First-principles data

1. gaseous MoClBr, name: bromochloromolybdenum: B2GP-PLYP-D3(BJ)//ωB97X-D3(BJ) (remark: not checked against measurements) IP_vert 8.59 eV, AIE 8.43 eV, EA_v 1.77 eV, EA (adiabatic) 2.46 eV, vertical photodetachment energy of the anion 2.77 eV
2. gaseous SnH2(AsH3), name: (arsine)dihydridotin: CCSD(T)//ωB97X-D3(BJ) (remark: not checked against measurements) IP_vert 8.07 eV, AIE 7.55 eV, EA (adiabatic) 0.78 eV, vertical photodetachment energy of the anion 1.15 eV
3. gaseous Sc(NH2)2, name: diamidoscandium: r²SCAN-D4//ωB97X-D3(BJ) (remark: not checked against measurements) IP_vert 5.74 eV, AIE 5.63 eV, EA_v 0.42 eV, EA (adiabatic) 0.47 eV, vertical photodetachment energy of the anion 0.46 eV
4. gaseous Al(SH)3, name: tris(sulfanyl)aluminium: CCSD(T)//ωB97X-D3(BJ) (remark: not checked against measurements) IP_vert 10.12 eV, AIE 9.60 eV, EA (adiabatic) 0.82 eV, vertical photodetachment energy of the anion 2.03 eV
5. gaseous TiF4(C2H4), name: (ethylene)tetrafluorotitanium: PBE0-D3(BJ)//ωB97X-D3(BJ) (remark: not checked against measurements) IP_vert 11.12 eV, adiabatic ionization potential (cation consists of loosely bound fragments) 9.99 eV, EA_v 0.60 eV, EA_ad (anion is a loosely bound fragment complex) 1.60 eV, vertical electron detachment energy of the weakly bound anionic fragment complex 2.74 eV
6. gaseous SnH3(SMe), name: trihydrido(methanethiolato)tin: ωB97M-V//ωB97X-D3(BJ) (remark: not checked against measurements) IP_vert 8.90 eV, AIE 8.56 eV, EA (adiabatic) 0.18 eV, vertical photodetachment energy of the anion 1.56 eV
7. gaseous CoCl(CO)3, name: tricarbonylchlorocobalt: B2GP-PLYP-D3(BJ)//ωB97X-D3(BJ) (remark: not checked against measurements; a ground state's spin is unsure) IP_vert 9.49 eV, AIE 8.97 eV
8. gaseous AlMe(PH3), name: methyl(phosphine)aluminium: CCSD(T)//ωB97X-D3(BJ) (remark: not checked against measurements) IP_vert 7.20 eV, AIE 6.71 eV
9. gaseous ZnFI, name: fluoroiodozinc: ωB97M-V//ωB97X-D3(BJ) IP_vert 10.19 eV
10. gaseous SiMe2(SiMe3), name: dimethyl(trimethylsilyl)silicon: ωB97M-V//ωB97X-D3(BJ) (remark: not checked against measurements) IP_vert 6.75 eV, AIE 5.94 eV, EA_v 0.53 eV, EA (adiabatic) 1.19 eV, vertical photodetachment energy of the anion 1.72 eV
11. gaseous Fe(OAc)2, name: bis(acetato)iron: ωB97M-V//ωB97X-D3(BJ) (remark: not checked against measurements) IP_vert 8.81 eV, AIE 8.29 eV, EA_v 0.27 eV, AEA with rearrangement upon electron attachment 0.90 eV, anion vertical detachment energy (after anion rearrangement) 2.16 eV
12. gaseous S(O)H, name: hydridooxosulfur: B2GP-PLYP-D3(BJ)//ωB97X-D3(BJ) (remark: not checked against measurements) IP_vert 10.05 eV, AIE 9.99 eV, EA_v 1.05 eV, vertical photodetachment energy of the anion 1.31 eV
13. gaseous GeMeCl2, name: dichloro(methyl)germanium: B2GP-PLYP-D3(BJ)//ωB97X-D3(BJ) (remark: not checked against measurements) IP_vert 8.74 eV, AIE 7.63 eV, EA_v 1.96 eV, EA (adiabatic) 2.84 eV, vertical photodetachment energy of the anion 3.45 eV
14. gaseous AlMe(NMe2)2, name: bis(dimethylamido)(methyl)aluminium: r²SCAN-D4//ωB97X-D3(BJ) (remark: this method's mean absolute error is over its lab check's limit) IP_vert 7.21 eV
15. gaseous InCl2(NH2), name: amidodichloroindium: PBE0-D3(BJ)//ωB97X-D3(BJ) (remark: not checked against measurements) IP_vert 10.03 eV, AIE 9.26 eV, EA_v 0.61 eV, EA (adiabatic) 1.77 eV, vertical photodetachment energy of the anion 2.97 eV
16. gaseous CF3CH2, name: 2,2,2-trifluoroethyl radical: CCSD(T)//ωB97X-D3(BJ) (remark: not checked against measurements) IP_vert 10.75 eV, adiabatic IE with rearrangement upon ionization 9.03 eV, EA_v 0.97 eV, vertical photodetachment energy of the anion 2.04 eV
17. gaseous GeCl2Br, name: bromodichlorogermyl radical: ωB97M-V//ωB97X-D3(BJ) (remark: not checked against measurements) IP_vert 9.45 eV, AIE 8.36 eV, EA_v 2.94 eV, EA (adiabatic) 3.87 eV, vertical photodetachment energy of the anion 4.45 eV
18. gaseous In(OEt)3, name: triethoxoindium: PBE0-D3(BJ)//ωB97X-D3(BJ) (remark: not checked against measurements) IP_vert 9.13 eV, AIE 8.46 eV, EA (adiabatic) 1.49 eV, vertical photodetachment energy of the anion 2.67 eV
19. gaseous Pt(MeCp), name: (methylcyclopentadienyl)platinum: PBE0-D3(BJ)//ωB97X-D3(BJ) (remark: not checked against measurements) IP_vert 7.12 eV, EA_v 1.18 eV, AEA with rearrangement upon electron attachment 1.36 eV
20. gaseous Mo(CO), name: carbonylmolybdenum: ωB97M-V//ωB97X-D3(BJ) IP_vert 6.59 eV, AIE 6.13 eV
21. gaseous GeClBr3, name: tribromochlorogermane: r²SCAN-D4//ωB97X-D3(BJ) (remark: this method's mean absolute error is over its lab check's limit) IP_vert 10.27 eV
22. gaseous In(CF3)3, name: tris(trifluoromethyl)indium: r²SCAN-D4//ωB97X-D3(BJ) (remark: not checked against measurements) IP_vert 10.38 eV, AIE 9.29 eV, EA_v 1.46 eV, EA (adiabatic) 2.46 eV, vertical photodetachment energy of the anion 3.37 eV
23. gaseous GeH3Cl, name: chlorogermane: ωB97M-V//ωB97X-D3(BJ) IP_vert 11.29 eV
24. gaseous HfCl4, name: hafnium tetrachloride: PBE0-D3(BJ)//ωB97X-D3(BJ) (remark: not checked against measurements) IP_vert 11.47 eV, AIE 11.23 eV, EA_v 0.54 eV, EA (adiabatic) 1.12 eV, vertical photodetachment energy of the anion 2.31 eV
25. gaseous BaMe2, name: dimethylbarium: B2GP-PLYP-D3(BJ)//ωB97X-D3(BJ) (remark: not checked against measurements) IP_vert 6.78 eV, AIE 6.19 eV, EA_v 0.49 eV, EA (adiabatic) 0.57 eV, vertical photodetachment energy of the anion 0.57 eV
26. gaseous ZrCl4(thf), name: tetrachloro(tetrahydrofuran)zirconium: r²SCAN-D4//ωB97X-D3(BJ) (remark: not checked against measurements) IP_vert 9.85 eV, AIE 9.40 eV, EA_v 0.60 eV, EA (adiabatic) 1.02 eV, vertical photodetachment energy of the anion 1.35 eV
27. gaseous Ru(CO)3(N2), name: tricarbonyl(dinitrogen)ruthenium: CCSD(T)//ωB97X-D3(BJ) (remark: not checked against measurements) IP_vert 8.12 eV, AIE 7.37 eV, EA_v 1.01 eV, EA (adiabatic) 1.44 eV, vertical photodetachment energy of the anion 1.92 eV
28. gaseous ZnCl(NH2), name: amidochlorozinc: CCSD(T)//ωB97X-D3(BJ) (remark: not checked against measurements) IP_vert 9.83 eV, AIE 9.42 eV, EA (adiabatic) 0.36 eV, vertical photodetachment energy of the anion 1.61 eV
29. gaseous Fe(C6H6), name: (benzene)iron: PBE0-D3(BJ)//ωB97X-D3(BJ) (remark: not checked against measurements) IP_vert 5.97 eV, EA_v 0.38 eV
30. gaseous InCl2(OH2), name: aquadichloroindium: PBE0-D3(BJ)//ωB97X-D3(BJ) (remark: not checked against measurements) IP_vert 8.59 eV, AIE 7.29 eV, EA_v 2.18 eV, EA (adiabatic) 3.12 eV, vertical photodetachment energy of the anion 3.84 eV
31. gaseous AlCl3(C2H4), name: trichloro(ethylene)aluminium: r²SCAN-D4//ωB97X-D3(BJ) (remark: not checked against measurements) IP_vert 10.46 eV, EA_v 0.22 eV, EA (adiabatic) 2.02 eV, vertical photodetachment energy of the anion 3.19 eV
32. gaseous SiF3(NCO), name: trifluoro(isocyanato)silane: B2GP-PLYP-D3(BJ)//ωB97X-D3(BJ) (remark: not checked against measurements) IP_vert 12.59 eV, AIE 11.98 eV, EA (adiabatic) 0.19 eV, vertical photodetachment energy of the anion 2.07 eV